- In2GaSb3 in P3m1, trigonal, (11-20) facet, 4.5 Å film: DFT (LDA) calculated energy gap 1.05 eV
- MoGeSi in I4mm, tetragonal, (100) facet, 8.2 Å film: DFT-PBE calculated energy gap 0.00 eV